Calculated properties

crystal & symmetry & functional & result \\
\hline
YSc2S2 & R-3m & r²SCAN & density 3.82 g/cm³ \\
orthorhombic Ba$_{2}$AuZn$_{3}$ & Fmmm, orthorhombic & r²SCAN & states at Fermi level with spin-orbit coupling 0.56 per eV per atom \\
WCuAl2 & Cmmm & r²SCAN & formation energy -0.08 eV/atom \\
Cs4HSeCl & I4mm & r2SCAN+rVV10 shifted to the HSE06 gap & refractive index at long wavelengths 1.81; electronic permittivity 3.28; refractive index at 589 nm 1.88; birefringence at long wavelengths 0.003; birefringence at 589 nm 0.009; Abbe number 14 \\